First-principles data

RuPS in P21/c was studied in DFT-r2SCAN, where its shear modulus equals 119 GPa and its Young's modulus equals 290 GPa.
Within r2SCAN+rVV10, orthorhombic ZnLa2O4 in No. 62 is found to have a shear modulus of 38 GPa and a Young's modulus of 100 GPa.
tetragonal Bi2ZnCa in No. 139 was studied in DFT-r2SCAN, where its shear modulus equals 18 GPa and its Young's modulus equals 47 GPa.
ZrNi4Zn in F-43m was studied in DFT-r2SCAN, where its shear modulus equals 78 GPa and its Young's modulus equals 205 GPa.
Within r2SCAN+D4, orthorhombic Tb3NS3 in No. 62 is found to have a shear modulus of 39 GPa and a Young's modulus of 99 GPa.
Within DFT-r2SCAN, cubic Pt2TiMg in No. 225 is found to have a shear modulus of 31 GPa and a Young's modulus of 89 GPa.
orthorhombic Zn5Ag5Ca2 in No. 47 was studied in DFT-r2SCAN, where its shear modulus equals 30 GPa and its Young's modulus equals 80 GPa.
Within r2SCAN+rVV10, orthorhombic WTaTlO6 in No. 46 is found to have a shear modulus of 58 GPa and a Young's modulus of 147 GPa.
Within DFT-r2SCAN, monoclinic IrMg2Ge2 in No. 12 is found to have a shear modulus of 35 GPa and a Young's modulus of 93 GPa.
Within r2SCAN+rVV10, Fe2TiSi in Fm-3m is found to have a shear modulus of 175 GPa and a Young's modulus of 428 GPa.
Within DFT-r2SCAN, rhombohedral GaCo8Fe4Si3 in No. 166 is found to have a shear modulus of 120 GPa and a Young's modulus of 306 GPa.
triclinic ZnBaP2O7 in No. 2 was studied in r2SCAN+rVV10, where its shear modulus equals 34 GPa and its Young's modulus equals 87 GPa.
LaY7O12 in C2/c was studied in DFT-r2SCAN, where its shear modulus equals 62 GPa and its Young's modulus equals 163 GPa.
hexagonal Ti4GeC3 in No. 194 was studied in DFT-r2SCAN, where its shear modulus equals 152 GPa and its Young's modulus equals 364 GPa.
Within r2SCAN+rVV10, YZnSn2 in P4/nmm is found to have a shear modulus of 38 GPa and a Young's modulus of 97 GPa.
monoclinic B16TeSe15 in No. 8 was studied in r2SCAN+D4, where its shear modulus equals 37 GPa and its Young's modulus equals 88 GPa.
Within r2SCAN+rVV10, cubic AlNi6Sc12 in No. 204 is found to have a shear modulus of 37 GPa and a Young's modulus of 96 GPa.
orthorhombic C2N2 in No. 61 was studied in r2SCAN+rVV10, where its shear modulus equals 4 GPa and its Young's modulus equals 11 GPa.
Within DFT-r2SCAN, cubic Co2Zr4N in No. 227 is found to have a shear modulus of 80 GPa and a Young's modulus of 205 GPa.
ScZr4N4 in I4/m was studied in DFT-r2SCAN, where its shear modulus equals 129 GPa and its Young's modulus equals 320 GPa.
monoclinic Bi8Al15RuAs8 in No. 5 was studied in r2SCAN+rVV10, where its shear modulus equals 31 GPa and its Young's modulus equals 79 GPa.
Within DFT-r2SCAN, hexagonal InAgSc in No. 189 is found to have a shear modulus of 29 GPa and a Young's modulus of 78 GPa.
Hg2SeS in P-4m2 was studied in DFT-r2SCAN, where its shear modulus equals 13 GPa and its Young's modulus equals 35 GPa.
tetragonal KN3 in I4/mcm was studied in r2SCAN+rVV10, where its shear modulus equals 15 GPa and its Young's modulus equals 39 GPa.